{"formula": "Ag4PdCa5(101)", "sg": "P4/mmm", "case": "slab thickness = 3.5 Å", "xc": "r2SCAN+D3(BJ)", "N(E) within ~0.2 eV of EF [states/eV per atom]": 0.723}
{"formula": "AuPt(10-10)", "sg": "P6_3/mmc", "case": "slab thickness = 9.7 Å", "xc": "HSE06 hybrid DFT", "calculated band gap [eV]": 0.00, "observed": "bulk Au0.5Pt0.5 (alloy): band gap = 0 eV (metallic, no gap)"}
{"formula": "TlMoOCl4", "case": "2D form", "xc": "DFT-LDA", "ionisation energy [eV]": 6.09}
{"formula": "MnNa2Br2Cl2", "sg": "Pmm2", "xc": "GW (G0W0 from r2SCAN)", "calculated band gap [eV]": 5.70}
{"formula": "carbon", "sg": "R-3m", "case": "substitutional S dopant (site 1 of 2), with 3.57% sulfur", "xc": "SOGGA", "calculated energy separation between the highest filled and lowest empty states [eV]": 0.053}
{"formula": "V2Cu2MgO8", "sg": "C2/m", "case": "Nb-on-vanadium substitution, site fraction 1/4", "xc": "r2SCAN meta-GGA", "remark": "not the ground state; doubtful: it includes the strain energy of another functional's geometry", "ΔE_sub [eV]": -1.09}
{"formula": "TaK3Se2Po2", "sg": "Fmm2", "case": "Hf-on-Ta substitution, site fraction 1/4", "xc": "r2SCAN meta-GGA", "length of lattice vector a [Å]": 11.39, "unit-cell edge length b [Å]": 12.40, "cell parameter along the c axis [Å]": 8.618, "average distance from the impurity site to the 2 nearest atoms [Å]": 2.475, "ΔV_atom/V_atom [%]": 0.218}
{"formula": "PbMnBr4", "sg": "P2/m", "case": "sheet, 3 layers", "xc": "DFT-LDA", "maximum site-projected spin moment [μB]": 4.339}
{"formula": "Mo9W(101)", "sg": "P4/mmm", "case": "slab thickness = 9.2 Å", "xc": "r2SCAN meta-GGA", "surface energy σ [J/m2]": 3.46}
{"formula": "Rh2BaSb", "sg": "R-3m", "xc": "GGA-PBEsol", "E_form [eV atom⁻¹]": -0.51}
{"formula": "Cu2Ag2Co", "sg": "I4/mmm", "xc": "r2SCAN meta-GGA", "N(E) within ~0.2 eV of EF [states/eV per atom]": 0.385, "degree of spin polarisation around EF [%]": -26.53, "maximum site-projected spin moment [μB]": 1.830}
{"formula": "Al2Ga3In2Sb7", "sg": "Imm2", "case": "neutral In-on-Al antisite defect (site 2 of 2), 28-atom host supercell, chemical potentials taken from the elemental phases", "xc": "r2SCAN meta-GGA", "formation energy [eV]": 0.09}